Computed values

tetragonal Cs$_{2}$Pb$_{2}$Cl$_{3}$Br$_{3}$ (space group P$\bar{4}$m2), (001)-plane biaxial strain: +2%, cell clamped out of plane / PBEsol / average electron effective mass 0.24 m_e